Computed values

When the reaction TiHCpCl2* + H* → TiCpCl2* + H2* on Al-terminated Al3Ti(110) is calculated with optB88-vdW//rev-vdW-DF2 (remark: the same calculation in rev-vdW-DF2 missed its lab check; no saddle, and the path may rise further), the barrier along the proposed path, relative to the separately adsorbed reactants is 0.83 eV.
When the gas-phase dissociative electron attachment e⁻ + AlH2(NHMe) → AlH2 + NHMe⁻ is calculated with B2GP-PLYP-D3(BJ)//ωB97X-D3(BJ) (remark: not checked against measurements), the 0 K thermochemical limit for the reaction is 3.97 eV.
When thermal ALD of RhSi on Si-terminated MnP-type RhSi(011) (axes b < a < c) from Rh(acac)(CO)2, then SiH2Cl2 (doses: 10 Pa for 2 s then 100 Pa for 10 s, with 5 s purges, acac: acetylacetonate) is calculated with a mean-field microkinetic model on r²SCAN+rVV10//rev-vdW-DF2 (worse than guessing on published processes) (remark: this model missed its lab check; growth from the precursor alone may be false; the precursor already loosens a ligand as it lands; the model has no sink for the precursor's carbon, so any that stays limits growth; some by-products' volatility is assumed; no growth of RhSi, with solid C favoured; that may be false, as this functional puts deposition too far uphill), the net per-cycle Rh growth at 100 °C is 0.00 atoms/nm² and the net per-cycle Si growth at 100 °C is 0.00 atoms/nm².
We ran rev-vdW-DF2 on MoCpN adsorbed on Mo(110) and found that its q_Bader(ads) is -1.64 e, its work function change upon adsorption at one adsorbate per 1.12 nm² is -0.82 eV and its highest harmonic wavenumber of the adsorbate is 3113 cm^-1.
We ran r²SCAN+rVV10 on Mg_Hf at the 180° domain wall on (010) in polar orthorhombic HfO2 (space group Pca2_1) (opposite tetragonal-mode signs in the two domains, no polar-layer offset (locally Pbca), q = -2, defect at nonpolar parent coordinates (0, 0, 0), 53 Å² of DW per defect, DW motion with O crossing the cation plane) (remark: not checked against measurements; uncorrected for its images' field, which can attract the wall) and found that its migration barrier for the domain-wall step through the defect, easier direction is 0.943 eV, its ΔE‡ of the domain-wall step through the defect, harder direction is 1.004 eV, its overall barrier to wall passage through the defect, lower-barrier direction is 0.971 eV and its ΔE_barrier for the DW to pass the defect, overall, harder direction is 1.004 eV.
We ran r²SCAN on r²SCAN+rVV10 geometries on reacted InCl3 (split into In (on Si) and 3 × Cl (on Si)) on adsorbate-free Si(100) with buckled Si-Si dimers in a p(2×2) arrangement (surface coverage 0.85 nm⁻²) (remark: other products may be lower) and found that its change in the vacuum energy level from the adsorbate-free to the adsorbate-covered surface is -0.10 eV.
We ran HSE06 on r²SCAN geometries on a Ga atom (bonded to 4 O; 3.21 Å from the defect) at an O vacancy (charge 0; the missing O was bonded to 2 In and 1 Ga; nearest metals Ga at 1.7 Å, In at 2.0 Å, In at 2.5 Å, Zn at 2.9 Å and In at 3.0 Å) in a-InGaZnO4 obtained at a quenching rate of 270 K ps⁻¹ (remark: such values missed their lab check; a learned potential made the glass) and found that its C_Q(⁷¹Ga) is 19.1 MHz.
We ran optB88-vdW//rev-vdW-DF2 on the CH3C/NiSi(010) adlayer (Ni/Si-terminated substrate, axes b < a < c) (cell cross-section 1.16 nm^2) (remark: not checked against measurements; the surface itself rearranges; at best metastable in rev-vdW-DF2) and found that its adlayer formation energy per adsorbate at 9.5/nm², with gaseous CH4 and H2 as reference states is 2.23 eV.
When carbon interstitial at the coincident-site interface joining the tetragonal polymorph of MoSi2(110) to the N-terminated TiN(111) face (1 solute per 0.71 nm², 4:9 surface unit cell match, twist angle 0.1°, TiN strain 0.9% and 0.6%) is calculated with PBEsol (remark: the same calculation in r2SCAN missed its lab check; an idealized interface, with no sites tried inside the TiN; the fracture surfaces are metastable), the effect of solute on work of separation, per solute atom, Rice-Wang (positive = cohesion-enhancing, negative = embrittling), MoSi2-side fracture surface carrying the solute is -1.24 eV.
We ran binary-encounter-Bethe (BEB) theory on Hartree-Fock orbitals with an ωB97M-V threshold on gaseous AlF(NH2)2 (name: diamidofluoroaluminium) (remark: not checked against measurements) and found that its ⟨σ_ion v⟩ for Maxwellian electrons at kT_e = 2 eV is 1.7e-16 m³/s, its ⟨σ_ion v⟩ for Maxwellian electrons at kT_e = 3 eV is 1.4e-15 m³/s, its ⟨σ_ion v⟩ for Maxwellian electrons at kT_e = 5 eV is 9.3e-15 m³/s and its ⟨σ_ion v⟩ for Maxwellian electrons at kT_e = 10 eV is 5.1e-14 m³/s.
When the reaction SiH4(g) → SiH3* + H* (dissociative adsorption; SiH3 goes to the N atom and H to the Al atom) at two bonded surface atoms (bare Al and bare N) on adsorbate-free AlN(11-20) (periodic surface cell, 1.07 nm²) is calculated with HSE06-D3(BJ)//r²SCAN+rVV10 (remark: r2SCAN+rVV10 missed its lab check on barriers), the Ea from the adsorbed state is 0.07 eV, the ETS − E(separated reactants) is -0.97 eV and the Ea,rev is 0.95 eV.
We ran RPBE ΔSCF on r²SCAN+rVV10 geometries on a surface Rh atom (bonded to H and 9 Rh, and to S of the adsorbate; 0.1 Å above the adsorbate-free surface's top heavy atom) beside reacted BuSH (split into C4H9S (on Rh) and H (on Rh)) on pristine Rh(111) (surface coverage 1.01 nm⁻²) (remark: its lab check passed, but had no case like this; other products may be lower) and found that its binding energy of the Rh 3d5/2 photoemission line (zero at the Fermi level, calibrated using one measured line) is 307.11 eV and its ΔBE(Rh 3d5/2) vs. the substrate peak is -0.11 eV.